First-principles data

## bare C54-TiSi2(001), surface Ti atom (bonded to H and 8 Si, and to C and Al of the adsorbate; 0.1 Å above the adsorbate-free surface's top heavy atom) beside intact adsorbed AlMe2(OiPr), coverage 0.64 per nm²
r²SCAN ΔSCF on r²SCAN+rVV10 geometries results
remark: its lab check passed, but had no case like this; the thin slab distorts; the surface is metastable, as it has a lower form; its calibration, in a metal, may not carry over; a bond of the surface opens
Ti 2p3/2 core-electron binding energy (CEBE) from E_F on a scale anchored to one measured line: 454.04 eV